First-principles data

A Ga atom (bonded to 4 O; 2.85 Å from the defect) at interstitial H (charge -1; as a hydroxyl; nearest metals Ga at 2.4 Å, Ga at 2.5 Å, Ga at 2.5 Å, Ga at 2.7 Å and Ga at 2.8 Å) in In-Ga-O in the amorphous phase (In:Ga at. ratio 1:5) was studied in r2SCAN (remark: not checked against measurements; a learned potential made the glass; metals trap two of the electrons, and in HSE06 such forms are almost never as stable as charge +1; without the cell's charged background, about 0.2 eV higher per unit of positive charge; with the core hole its sign may differ), where its Ga 1s XPS binding energy shift (initial-state approximation) referenced to the mean of all Ga sites in the defect-free film equals 0.26 eV and its defect-induced initial-state shift in the Ga 1s binding energy of the same atom equals -0.03 eV.
A Ga atom (bonded to 4 O; 3.78 Å from the defect) at an O vacancy with one H 3.5 Å away (charge -1; as H on metal; the missing O was bonded to 2 Ga and 1 Zn; the metals nearest to the vacant site are Ga at 1.3 Å, Ga at 1.8 Å, Zn at 2.1 Å, Ga at 3.2 Å and Ga at 3.5 Å) in amorphous Ga-Zn oxide (Ga:Zn = 2:1) was studied in r2SCAN (remark: not checked against measurements; a learned potential made the glass; metals trap two of the electrons; without the cell's charged background, about 0.2 eV higher per unit of positive charge; with the core hole its sign may differ), where its Ga 1s XPS binding energy shift (initial-state approximation) referenced to the mean of all Ga sites in the defect-free film equals 0.02 eV and its defect-induced initial-state shift in the Ga 1s binding energy of the same atom equals -0.06 eV.
Within r2SCAN, a Ga atom (bonded to 4 O; 3.01 Å from the defect) at interstitial H (charge -1; as H on metal; nearest metals Ga at 1.5 Å, Ga at 2.5 Å, Ga at 3.0 Å, Ga at 3.1 Å and Ga at 3.3 Å) in In-Ga-O in the amorphous phase (In:Ga at. ratio 1:2) (remark: not checked against measurements; a learned potential made the glass; usually not the lowest form at this charge; without the cell's charged background, about 0.2 eV higher per unit of positive charge; with the core hole its sign may differ) is found to have a Ga 1s XPS binding energy shift (initial-state approximation) referenced to the mean of all Ga sites in the defect-free film of 0.05 eV and a defect-induced initial-state shift in the Ga 1s binding energy of the same atom of -0.04 eV.